Compound & Space group & Case & Theory & Remark & Result \\
\hline
BaTi(AsO4)2 & C2/m & electrons & HSE06+SOC & - & Seebeck coefficient S at T = 900 K and doping concentration 1e+18 cm⁻³ -699 μV/K; Seebeck coefficient S at T = 900 K and doping concentration 1e+19 cm⁻³ -501 μV/K; Seebeck coefficient S at T = 900 K and doping concentration 1e+20 cm⁻³ -303 μV/K; Seebeck coefficient S at T = 900 K and doping concentration 1e+21 cm⁻³ -118 μV/K \\
r-boron nitride & R3m & electrons in the conduction band & r²SCAN+SOC & - & Seebeck coefficient S at T = 900 K and doping concentration 1e+18 cm⁻³ -706 μV/K; Seebeck coefficient S at T = 900 K and doping concentration 1e+19 cm⁻³ -508 μV/K; Seebeck coefficient S at T = 900 K and doping concentration 1e+20 cm⁻³ -312 μV/K; Seebeck coefficient S at T = 900 K and doping concentration 1e+21 cm⁻³ -139 μV/K \\
triclinic Al$_2$Fe$_3$Si$_3$ & P$\bar{1}$ & p-type carriers & r²SCAN+SOC & The undoped crystal's own electrons and holes change the coefficient by 10 μV/K or more up to 10¹⁹ per cm³ at 600 K and up to 10²⁰ at 900 K, and the second set's often at heavier doping and lower temperature too. Those values hang on the gap, and on giving electrons and holes the same relaxation time. HSE06 gives these bands a gap of 1.00 eV & Seebeck coefficient S at T = 900 K and doping concentration 1e+18 cm⁻³ 192 μV/K; Seebeck coefficient S at T = 900 K and doping concentration 1e+19 cm⁻³ 202 μV/K; Seebeck coefficient S at T = 900 K and doping concentration 1e+20 cm⁻³ 236 μV/K; Seebeck coefficient S at T = 900 K and doping concentration 1e+21 cm⁻³ 123 μV/K \\
K4Ru(NO2)6 & R-3 & electrons & HSE06+SOC & The electrons are so heavy that they may hop rather than move in bands, which the calculation assumes & Seebeck coefficient S at T = 900 K and doping concentration 1e+18 cm⁻³ -828 μV/K; Seebeck coefficient S at T = 900 K and doping concentration 1e+19 cm⁻³ -630 μV/K; Seebeck coefficient S at T = 900 K and doping concentration 1e+20 cm⁻³ -431 μV/K; Seebeck coefficient S at T = 900 K and doping concentration 1e+21 cm⁻³ -230 μV/K \\
monoclinic Ag$_2$HgSe$_3$SiTe & Cm & electrons in the conduction band & HSE06+SOC & - & Seebeck coefficient S at T = 900 K and doping concentration 1e+18 cm⁻³ -375 μV/K; Seebeck coefficient S at T = 900 K and doping concentration 1e+19 cm⁻³ -217 μV/K; Seebeck coefficient S at T = 900 K and doping concentration 1e+20 cm⁻³ -116 μV/K \\
monoclinic Ba$_2$Cu$_2$O$_3$ & C2/m & electrons in the conduction band & r²SCAN+SOC & - & Seebeck coefficient S at T = 900 K and doping concentration 1e+18 cm⁻³ -725 μV/K; Seebeck coefficient S at T = 900 K and doping concentration 1e+19 cm⁻³ -527 μV/K; Seebeck coefficient S at T = 900 K and doping concentration 1e+20 cm⁻³ -335 μV/K; Seebeck coefficient S at T = 900 K and doping concentration 1e+21 cm⁻³ -174 μV/K \\
half-Heusler ScPtSb & F-43m & holes & HSE06+SOC & - & Seebeck coefficient S at T = 900 K and doping concentration 1e+18 cm⁻³ 325 μV/K; Seebeck coefficient S at T = 900 K and doping concentration 1e+19 cm⁻³ 360 μV/K; Seebeck coefficient S at T = 900 K and doping concentration 1e+20 cm⁻³ 185 μV/K; Seebeck coefficient S at T = 900 K and doping concentration 1e+21 cm⁻³ 69 μV/K \\
trigonal FRhSe & P3m1 & electrons in the conduction band & r²SCAN+SOC & The undoped crystal's own electrons and holes change the coefficient by 10 μV/K or more up to 10¹⁸ per cm³ at 900 K, and the second set's often at heavier doping and lower temperature too. Those values hang on the gap, and on giving electrons and holes the same relaxation time. r2SCAN usually makes a gap too narrow. HSE06 gives these bands a gap of 1.67 eV & Seebeck coefficient S at T = 900 K and doping concentration 1e+18 cm⁻³ -563 μV/K; Seebeck coefficient S at T = 900 K and doping concentration 1e+19 cm⁻³ -547 μV/K; Seebeck coefficient S at T = 900 K and doping concentration 1e+20 cm⁻³ -356 μV/K; Seebeck coefficient S at T = 900 K and doping concentration 1e+21 cm⁻³ -190 μV/K \\
orthorhombic As$_2$Ba$_5$O$_2$ & Ima2 & electrons in the conduction band & r²SCAN+SOC & - & Seebeck coefficient S at T = 900 K and doping concentration 1e+18 cm⁻³ -574 μV/K; Seebeck coefficient S at T = 900 K and doping concentration 1e+19 cm⁻³ -380 μV/K; Seebeck coefficient S at T = 900 K and doping concentration 1e+20 cm⁻³ -210 μV/K; Seebeck coefficient S at T = 900 K and doping concentration 1e+21 cm⁻³ -93 μV/K \\
monoclinic AgAs$_3$Sn$_2$ & Cc & p-type carriers & r²SCAN+SOC & The undoped crystal's own electrons and holes change the coefficient by 10 μV/K or more up to 10¹⁹ per cm³ at 300 K, up to 10²⁰ at 600 K and up to 10²⁰ at 900 K, and the second set's often at heavier doping and lower temperature too. Those values, of which some even have their sign reversed, hang on the overlap, and on giving electrons and holes the same relaxation time. r2SCAN can close a real gap. HSE06 gives these bands a gap of 0.04 eV & Seebeck coefficient S at T = 900 K and doping concentration 1e+18 cm⁻³ -50 μV/K; Seebeck coefficient S at T = 900 K and doping concentration 1e+19 cm⁻³ -40 μV/K; Seebeck coefficient S at T = 900 K and doping concentration 1e+20 cm⁻³ 50 μV/K; Seebeck coefficient S at T = 900 K and doping concentration 1e+21 cm⁻³ 75 μV/K \\
orthorhombic AgF$_5$Ti & Immm & p-type carriers & HSE06+SOC & - & Seebeck coefficient S at T = 900 K and doping concentration 1e+18 cm⁻³ 843 μV/K; Seebeck coefficient S at T = 900 K and doping concentration 1e+19 cm⁻³ 645 μV/K; Seebeck coefficient S at T = 900 K and doping concentration 1e+20 cm⁻³ 446 μV/K; Seebeck coefficient S at T = 900 K and doping concentration 1e+21 cm⁻³ 246 μV/K \\
tetragonal CdKSb & P4/nmm & p-type carriers & r²SCAN+SOC & The undoped crystal's own electrons and holes change the coefficient by 10 μV/K or more up to 10²⁰ per cm³ at 300 K, up to 10²⁰ at 600 K and up to 10²⁰ at 900 K, and the second set's often at heavier doping and lower temperature too. Those values, of which some even have their sign reversed, hang on the gap, and on giving electrons and holes the same relaxation time. r2SCAN usually makes a gap too narrow. HSE06 gives these bands a gap of 0.14 eV & Seebeck coefficient S at T = 900 K and doping concentration 1e+18 cm⁻³ -32 μV/K; Seebeck coefficient S at T = 900 K and doping concentration 1e+19 cm⁻³ -27 μV/K; Seebeck coefficient S at T = 900 K and doping concentration 1e+20 cm⁻³ 27 μV/K; Seebeck coefficient S at T = 900 K and doping concentration 1e+21 cm⁻³ 89 μV/K \\
monoclinic Ag$_2$GeHgS$_4$ & Pc & p-type carriers & r²SCAN+SOC & The undoped crystal's own electrons and holes change the coefficient by 10 μV/K or more up to 10¹⁹ per cm³ at 900 K, and the second set's often at heavier doping and lower temperature too. Those values hang on the gap, and on giving electrons and holes the same relaxation time. r2SCAN usually makes a gap too narrow. HSE06 gives these bands a gap of 1.54 eV & Seebeck coefficient S at T = 900 K and doping concentration 1e+18 cm⁻³ 198 μV/K; Seebeck coefficient S at T = 900 K and doping concentration 1e+19 cm⁻³ 538 μV/K; Seebeck coefficient S at T = 900 K and doping concentration 1e+20 cm⁻³ 352 μV/K; Seebeck coefficient S at T = 900 K and doping concentration 1e+21 cm⁻³ 172 μV/K \\
Ba2SrCaSb2O & Immm & electrons & r²SCAN+SOC & The undoped crystal's own electrons and holes change the coefficient by 10 μV/K or more up to 10¹⁸ per cm³ at 900 K, and the second set's often at heavier doping and lower temperature too. Those values hang on the gap, and on giving electrons and holes the same relaxation time. r2SCAN usually makes a gap too narrow. HSE06 gives these bands a gap of 0.76 eV & Seebeck coefficient S at T = 900 K and doping concentration 1e+18 cm⁻³ -227 μV/K; Seebeck coefficient S at T = 900 K and doping concentration 1e+19 cm⁻³ -280 μV/K; Seebeck coefficient S at T = 900 K and doping concentration 1e+20 cm⁻³ -124 μV/K \\
orthorhombic Rh$_2$Se$_3$ & Pbcn & p-type carriers & r²SCAN+SOC & The undoped crystal's own electrons and holes change the coefficient by 10 μV/K or more up to 10²⁰ per cm³ at 300 K, up to 10²⁰ at 600 K and up to 10²¹ at 900 K, and the second set's often at heavier doping and lower temperature too. Those values, of which some even have their sign reversed, hang on the overlap, and on giving electrons and holes the same relaxation time. r2SCAN can close a real gap. HSE06 gives these bands a gap of 0.20 eV & Seebeck coefficient S at T = 900 K and doping concentration 1e+18 cm⁻³ -4 μV/K; Seebeck coefficient S at T = 900 K and doping concentration 1e+19 cm⁻³ -2 μV/K; Seebeck coefficient S at T = 900 K and doping concentration 1e+20 cm⁻³ 16 μV/K; Seebeck coefficient S at T = 900 K and doping concentration 1e+21 cm⁻³ 101 μV/K \\
Ge2SeS & P21/m & electrons & r²SCAN+SOC & The undoped crystal's own electrons and holes change the coefficient by 10 μV/K or more up to 10¹⁸ per cm³ at 900 K, and the second set's often at heavier doping and lower temperature too. Those values hang on the gap, and on giving electrons and holes the same relaxation time. r2SCAN usually makes a gap too narrow. HSE06 gives these bands a gap of 1.52 eV & Seebeck coefficient S at T = 900 K and doping concentration 1e+18 cm⁻³ -702 μV/K; Seebeck coefficient S at T = 900 K and doping concentration 1e+19 cm⁻³ -514 μV/K; Seebeck coefficient S at T = 900 K and doping concentration 1e+20 cm⁻³ -318 μV/K; Seebeck coefficient S at T = 900 K and doping concentration 1e+21 cm⁻³ -133 μV/K \\